Simulation summary

r²SCAN predicts that Zr at the Ir/TaN coincidence phase boundary, (111) plane of Ir against the Ta-terminated (0001) plane of WC-type TaN (area per solute 1.02 nm², supercell with 16:13 surface cells, rotation angle 13.9°, in-plane strains in TaN of 2.7% and 2.7%) (remark: not checked against measurements; an idealized interface, with no sites tried inside the TaN; the host has moments that may be an artifact; the conductor would break within itself first) has a ΔE_seg (free surface) for a solute moving from a bulk Ir substitutional site onto the TaN fracture surface, negative if bound of 1.90 eV.